{"compound": "L10 NiPt", "space_group": "P4/mmm", "system": "spin-restricted", "method": "PBE", "remark": "doubtful: it includes the strain energy of another functional's geometry", "relative energy E_rel (FM-initialized state taken as zero) [meV per Ni atom]": 35.36}
{"compound": "nickel carbonate", "space_group": "R-3c", "system": "ferromagnetic (0001) sheets with alternating magnetization", "method": "PBEsol", "remark": "doubtful: it includes the strain energy of another functional's geometry", "relative energy E_rel (FM-initialized state taken as zero) [meV per Ni atom]": -35.25}
{"compound": "Ag3CdNiSe4", "space_group": "P-43m", "system": "spin-restricted", "method": "revPBE", "remark": "doubtful: it includes the strain energy of another functional's geometry", "relative energy E_rel (FM-initialized state taken as zero) [meV per Ni atom]": 29.88}
{"compound": "spinel MgNi2O4", "system": "spin-restricted", "method": "PBEsol", "relative energy E_rel (FM-initialized state taken as zero) [meV per Ni atom]": 121.6}